formula & space group & system & theory & result \\
\hline
Ag$_2$MgCa$_3$ & No. 123 & - & DFT (r2SCAN) & unit cell dimension a 3.671 Å; unit cell dimension c 12.08 Å; mass density 3.676 g cm⁻³; mean distance to the closest neighbouring atom 3.230 Å \\
B5N3PAs & Imm2 & at 2 GPa & DFT (r2SCAN) & unit cell dimension a 2.858 Å; b-axis lattice constant 2.869 Å; unit cell dimension c 20.18 Å; mass density 4.053 g cm⁻³; mean distance to the closest neighbouring atom 1.725 Å; minimum distance from B to its nearest neighbors 1.657 Å \\